PET-MAD-S 1.6 (machine-learned potential) run on rhombohedral PtSn₃S₈ (platinum tin sulfide) (space group R3̄m) finished: lowest optical phonon at the zone centre (negative if imaginary) = 71.18 cm⁻¹, mean lattice thermal conductivity at 300 K = 8.497 W/(m K), lattice thermal conductivity across the c axis at 300 K = 7.491 W/(m K), lattice thermal conductivity along the c axis at 300 K = 10.51 W/(m K), mean lattice thermal conductivity at 300 K with a single isotope of each element = 8.666 W/(m K)
GFN1-xTB (tight binding) run on tetragonal B₂PAs (space group P4̄m2), -0.75% isotropic strain within the (100) plane finished: theoretical band gap = 1.52 eV